1. H at an O vacancy site in amorphous Sn Zn oxide with Sn and Zn in the atomic ratio 1:1, charge +1, with H bonded to Sn at 1.74 Å, and 2.62 Å from the nearest O: r2SCAN (remark: a learned potential made the glass; this method's wavenumbers just missed their lab check) wavenumber of the stiffest harmonic H mode 1736 cm⁻¹, H Bader charge -0.35 e